[mTASK] wurtzite boron nitride, In_B, 1 in every 36 substituted: calculated width of the largest electronic gap close to E_F = 6.440 eV, calculated energy gap between occupied and unoccupied states = 6.440 eV; vs measured: undoped BN (hexagonal, P63/mmc): band gap = 6.4 eV (approximate)